We ran r²SCAN+rVV10 on In2 S2 Se2 Sr1 in F222 and found that its volume per atom is 27.3 Å³ per atom.
When B6 Mg1 V2 in P6/mmm is calculated with r2SCAN, the heat of formation is -0.57 eV atom⁻¹.
When O2 Sn1 Zn1 in Pca2₁ is calculated with HSE06, the theoretical energy band gap is 3.24 eV.
When Cs2Ni2W3O12 in P213 (temperature: 300) is calculated with Boltzmann equation in PET-OMat, on a structure that the potential relaxed and DFT didn't (remark: without scattering by spins), the lattice thermal conductivity along the b axis at 300 K from the Boltzmann transport equation with a machine-learning potential is 0.70 W m-1 K-1 and the κL along c at 300 K (MLIP-BTE) is 0.70 W m-1 K-1.
We ran r2SCAN on Pa1 Ti1 U1 in C2/m and found that its volume per atom is 20.1 Å³ per atom.
When Cr1 Ni2 O8 W1 in Pmmn is calculated with r²SCAN with the gap of HSE06, with independent particles, the optical constant k of the film at 193 nm is 1.11 and the 193 nm refractive index (RI) of the film is 2.27.
When Bi12 Br4 La1 Sr15 in I4/mmm is calculated with r²SCAN+rVV10, the bulk modulus is 32 GPa.
When BiSb3As6 in R3m is calculated with HSE06+D3, the theoretical energy band gap is 0.00 eV.